r2SCAN+U gives quadruple perovskite Cu3Mn4O12Y a logarithmic volume derivative of the magnetic moment of 0.75 and a hydrostatic bulk modulus of 220 GPa.

r2SCAN predicts that W2As3 (P21/m) has an abs. cross section per particle volume (small sphere in water, 400–700 nm) of 10 μm²/μm³ and an abs. cross section per particle volume (small sphere in water, 700–1350 nm) of 5.0 μm²/μm³.

r2SCAN gives Mg23RhY6 (Fm-3m, #225) (remark: metallic, and in good metals electrons carry most of the heat) a bulk/shear modulus ratio of 2.13, a longitudinal wave speed cL of 5.09 km s⁻¹, a transverse sound velocity of 2.74 km s⁻¹, a vm of 3.05 km s⁻¹, a Debye temperature TD of 314 K and a theoretical minimum κL of 0.70 W/m-K.

r2SCAN+rVV10 shifted to the HSE06 gap gives Cm2Cl3 (C2/m, #12) a long-wavelength refractive index of 2.74, a high-frequency dielectric constant of 7.51, a refractive index at a wavelength of 589 nm of 2.43, a Δn (long-wavelength limit) of 0.372, an optical birefringence at 589 nm of 0.293 and a direct absorption onset at α = 1 μm⁻¹ of 1.31 eV.

r2SCAN predicts that Ag4Ge4Sc3 (Immm, #71) has a ħω_p (intraband, unscreened) of 2.88 eV, a lowest bare plasma energy over all polarisations of 2.01 eV, a lowest plasmon energy ħω_pl of 14.38 eV, a solar-weighted absorptance of an optically thick sample of 48 %, a visible light transmittance of a 10 nm film of 20 % and a width of the photon-energy range with hyperbolic dispersion of 0.00 eV.

r2SCAN gives O12S3SnZn (R3c, #161) an average volume per atom of 13.7 Å³/atom.

r2SCAN+rVV10 predicts that BaNpRbS4 (I4mm, #107) has a m* of holes parallel to the (001) plane of 3.1 m₀ and a hole mass parallel to the c-axis of 24 m₀.

r2SCAN gives Co3Ni (C2/m, #12) a stiffness coefficient c11 of 397 GPa, a stiffness coefficient c12 of 104 GPa, a stiffness coefficient c13 of 145 GPa, a stiffness coefficient c22 of 376 GPa, a stiffness coefficient c23 of 176 GPa and a stiffness coefficient c33 of 337 GPa.